1. Sc4Cu4PO7 (Cm, no. 8), two dopants in close proximity: DFT-PBEsol theoretical gap between filled and empty levels 0.000 eV